- a-InGaZnO4 (cooling rate 270 K/ps), O atom (neighbours Zn at 1.87 Å (which has 4 O), Zn at 1.94 Å (4 O), In at 2.03 Å (5 O)), defect-free, quenched sample 3, 1 eV broadening, energy scale calibrated to ZnO's measured peak: r²SCAN with half a core hole (remark: not checked against measurements; a learned potential made the glass) absolute height of the 1st of 4 peaks in the oxygen K-edge absorption spectrum 0.85 Mb, σ_abs at O K-edge peak 2 of 4 0.83 Mb, O K-edge XAS peak height (absolute cross section, 3rd of 4 peaks) 0.91 Mb, O K-edge XAS peak cross-section (peak 4 of 4) 0.40 Mb